First-principles data

With r2SCAN meta-GGA, we obtain for IrNbZr2 (space group P4/mmm) a states at the Fermi level per eV per atom of its element (Zr 4d) of 0.78, a states at the Fermi level per eV per atom of its element (Nb 4d) of 2.05 and a states at the Fermi level per eV per atom of its element (Ir 5d) of 0.39. Calculations on As2FeTi3 (space group P-4m2) with r2SCAN meta-GGA yield a states at the Fermi level per eV per atom of its element (Ti 3d) of 1.11, a states at the Fermi level per eV per atom of its element (Fe 3d) of 0.43, a states at the Fermi level per eV per atom of its element (As 4s) of 0.010 and a states at the Fermi level per eV per atom of its element (As 4p) of 0.091. Calculations on Bi2Sr3Tl (space group Immm) with r²SCAN+rVV10 yield a states at the Fermi level per eV per atom of its element (Sr 4d) of 0.074, a states at the Fermi level per eV per atom of its element (Tl 6s) of 0.039, a states at the Fermi level per eV per atom of its element (Tl 6p) of 0.32, a states at the Fermi level per eV per atom of its element (Bi 6s) of 0.003 and a states at the Fermi level per eV per atom of its element (Bi 6p) of 0.076. Calculations on Ag4Cu3F12Rb (space group Im-3) with r²SCAN+U yield a states at the Fermi level per eV per atom of its element (Ag 4d) of 1.01, a states at the Fermi level per eV per atom of its element (Cu 3d) of 0.033 and a states at the Fermi level per eV per atom of its element (F 2p) of 0.14. Calculations on Ti3Mo2Pt (space group P4/mmm) with r2SCAN meta-GGA yield a states at the Fermi level per eV per atom of its element (Ti 3d) of 0.80, a states at the Fermi level per eV per atom of its element (Mo 4d) of 1.04 and a states at the Fermi level per eV per atom of its element (Pt 5d) of 0.24. Calculations on Ag3Ga (space group P-6m2) with r2SCAN meta-GGA yield a states at the Fermi level per eV per atom of its element (Ag 4d) of 0.041, a states at the Fermi level per eV per atom of its element (Ga 4s) of 0.068 and a states at the Fermi level per eV per atom of its element (Ga 4p) of 0.32. With r2SCAN meta-GGA, we obtain for As2ScZr (space group P4/mmm) a states at the Fermi level per eV per atom of its element (Sc 3d) of 0.45, a states at the Fermi level per eV per atom of its element (Zr 4d) of 0.73, a states at the Fermi level per eV per atom of its element (As 4s) of 0.005 and a states at the Fermi level per eV per atom of its element (As 4p) of 0.097. Calculations on Sc2Pt2Bi (space group P4/mbm) with r2SCAN meta-GGA yield a states at the Fermi level per eV per atom of its element (Sc 3d) of 0.54, a states at the Fermi level per eV per atom of its element (Pt 5d) of 0.14, a states at the Fermi level per eV per atom of its element (Bi 6s) of 0.056 and a states at the Fermi level per eV per atom of its element (Bi 6p) of 0.33. Calculations on AgScZn11 (space group C2/m) with r2SCAN meta-GGA yield a states at the Fermi level per eV per atom of its element (Sc 3d) of 0.96, a states at the Fermi level per eV per atom of its element (Ag 4d) of 0.038 and a states at the Fermi level per eV per atom of its element (Zn 3d) of 0.006. With r2SCAN meta-GGA, we obtain for B2CaLaNi6Pd2 (space group P6/mmm) a states at the Fermi level per eV per atom of its element (Ca 3d) of 0.088, a states at the Fermi level per eV per atom of its element (La 5d) of 0.21, a states at the Fermi level per eV per atom of its element (La 4f) of 0.034, a states at the Fermi level per eV per atom of its element (Ni 3d) of 0.21, a states at the Fermi level per eV per atom of its element (Pd 4d) of 0.15 and a states at the Fermi level per eV per atom of its element (B 2p) of 0.14. Calculations on ThZn4 (space group I4/mmm) with r2SCAN meta-GGA yield a states at the Fermi level per eV per atom of its element (Th 6d) of 1.05, a states at the Fermi level per eV per atom of its element (Th 5f) of 0.26 and a states at the Fermi level per eV per atom of its element (Zn 3d) of 0.011. Calculations on As3SbSc8Te4 (space group R-3m) with r2SCAN meta-GGA yield a states at the Fermi level per eV per atom of its element (Sc 3d) of 0.82, a states at the Fermi level per eV per atom of its element (Sb 5s) of 0.003, a states at the Fermi level per eV per atom of its element (Sb 5p) of 0.073, a states at the Fermi level per eV per atom of its element (As 4s) of 0.005, a states at the Fermi level per eV per atom of its element (As 4p) of 0.046 and a states at the Fermi level per eV per atom of its element (Te 5s) of 0.004.